Simulation summary

Ti-for-Hf substitution at the (100)-plane 180° ferroelectric domain wall in o-phase (Pca2_1) Hf0.5Zr0.5O2, with the tetragonal pattern reversed and the polar layers in register, cations ordered in planes that alternate along c, charge 0, defect at (0, 0, 0) of the non-polar parent's cell, one defect per 51 Å² of wall, wall moving with oxygen crossing the cation plane by HSE06 on r²SCAN+rVV10 geometries (remark: not checked against measurements) => barrier for the same area of wall without the defect 0.106 eV
paired Si_Hf and V_O at the 180° DW on (010) in o-HfO2 (Pca2_1), sign change of the tetragonal order parameter at a locally Pbca wall, polar sheets in register, charge 0 defect at (x, y, z) = (0, 0, 0) and (0.25, -0.25, -0.25) of the nonpolar parent cell, 3-fold O site, one such defect every 53 Å² of wall, O crosses the metal plane during wall migration by r²SCAN on r²SCAN+rVV10 geometries (remark: not checked against measurements) => barrier for the same area of wall without the defect 0.856 eV
paired Al_Hf and V_O at the 180° DW on (010) in o-HfO2 (Pca2_1), wall without tetragonal-mode reversal or polar-layer shift, moving with O kept inside its metal tetrahedron, one q = +1 complex per 53 Å² of wall, located at (0, 0, 0) and (-0.25, -0.25, 0.25) in the non-polar parent cell, 3-fold O site by HSE06 on r²SCAN+rVV10 geometries (remark: not checked against measurements) => barrier for the same area of wall without the defect 0.254 eV
H in place of O at the 180° domain wall on (010) in polar orthorhombic (Pca21) Hf0.5Zr0.5O2, with the tetragonal pattern reversed and the polar layers in register, which is locally Pbca, cations ordered in planes that alternate along c, charge +1, defect at (0.25, 0.75, 0.25) of the non-polar parent's cell, 3-fold O site, one defect per 53 Å² of wall, wall moving with oxygen crossing the cation plane by HSE06 on r²SCAN+rVV10 geometries (remark: not checked against measurements) => barrier for the same area of wall without the defect 0.849 eV
La in place of Hf paired with a vacancy of O at the 180° domain wall on (010) in polar orthorhombic (Pca21) Hf0.5Zr0.5O2, with the tetragonal pattern kept and the polar layers in register, cations ordered in planes that alternate along c, charge +1, defect at (0, 0, 0) and (-0.25, -0.25, -0.25) of the non-polar parent's cell, 3-fold O site, one defect per 53 Å² of wall, wall moving with oxygen staying in its cation tetrahedron by HSE06 on r²SCAN+rVV10 geometries (remark: not checked against measurements) => barrier for the same area of wall without the defect 0.145 eV
Hf in place of Zr at the 180° domain wall on (100) in polar orthorhombic (Pca21) ZrO2, with the tetragonal pattern kept and the polar layers in register, charge 0, defect at (0, 0, 0) of the non-polar parent's cell, one defect per 51 Å² of wall, wall moving with oxygen staying in its cation tetrahedron by r²SCAN on r²SCAN+rVV10 geometries (remark: not checked against measurements; depends on the cell's width) => barrier for the same area of wall without the defect 0.182 eV
V_O at the 180° domain wall parallel to (100) in the polar orthorhombic Pca2₁ phase of Hf0.5Zr0.5O2, DW with no tetragonal-mode reversal or polar-layer shift, alternating (001) cation planes, charge state 0, 4-coordinate O site at (0.25, 0.25, 0.25) of the nonpolar parent, 51 Å² of DW per defect, DW migration with O kept inside its cation tetrahedron by LDA on r²SCAN+rVV10 geometries (remark: not checked against measurements; depends on the cell's width) => barrier for the same area of wall without the defect 0.293 eV
Ca substituting for Ba at the 180° domain wall on (100) in tetragonal BaTiO3, biaxially clamped to SrTiO3 along a and b, defect charge state 0, located at (0, 0, 0) of the paraelectric parent cell, periodic wall area 65 Å² per defect, wall moved without bending by HSE06 on r²SCAN+rVV10 geometries (remark: not checked against measurements; may not be converged with the cell's length) => barrier for the same area of wall without the defect 0.413 eV
W-for-Hf substitution at the (010)-plane 180° ferroelectric domain wall in o-phase (Pca2_1) Hf0.5Zr0.5O2, X2^- mode changes sign across the DW, polar layers unshifted (locally Pbca), [001] layered cation ordering, q = +2, site (0, 0, 0) in the nonpolar reference cell, 1 defect/53 Å² of DW, DW motion by O shifts across the cation plane by PBEsol on r²SCAN+rVV10 geometries (remark: not checked against measurements) => barrier for the same area of wall without the defect 0.729 eV
paired Y_Hf and V_O at the 180° DW on (100) in o-HfO2 (Pca2_1), wall without tetragonal-mode reversal or polar-layer shift, moving with O kept inside its metal tetrahedron, one q = +1 complex per 51 Å² of wall, located at (0, 0, 0) and (0.25, -0.25, -0.25) in the non-polar parent cell, 3-fold O site by r²SCAN+rVV10 (remark: not checked against measurements; depends on the cell's width) => barrier for the same area of wall without the defect 0.308 eV
180° domain wall on (21-30) in wurtzite-type AlN containing a N vacancy, kinked IDB*, kink spacing 2½ cells, migrating by kink motion, charge state +1, one defect per 123 Å² of wall by r²SCAN+rVV10 (remark: not checked against measurements) => barrier for the same area of wall without the defect 1.518 eV
proton bound to O at the 180° domain wall on (100) in tetragonal PbTiO3, biaxially clamped to SrTiO3 along a and b, defect charge state +1, located at (0, 0.5, 0.5) of the paraelectric parent cell, periodic wall area 65 Å² per defect, wall moved without bending by PBEsol on r²SCAN+rVV10 geometries (remark: not checked against measurements) => barrier for the same area of wall without the defect 0.317 eV